formula	case	method	remark	core-level Li 1s binding-energy shift (relative to Li on Ga's site at charge -2) [eV]	initial-state part of the Li 1s shift (relative to Li on Ga's site at charge -2) [eV]	final-state (screening) part of the Li 1s shift (relative to Li on Ga's site at charge -2) [eV]
wurtzite GaN	Ge–Li complex (Ge_Ga–Li_Ga), charge -1, atom: Li with 4 N at 2.01 to 2.09 Å, part of the defect	r2SCAN ΔSCF	such values missed their lab check, which had only other elements	0.51	0.50	0.01